Simulation summary

* MnSn2SbO8 in Cmmm, #65, Sn-site Ga, 1 in 4: r²SCAN density of states within about 0.4 eV of the Fermi energy 0.068 states/eV per atom, spin polarization P close to the Fermi level 93.56 %, total magnetic moment per cell 7 μB, largest on-site spin moment 3.422 μB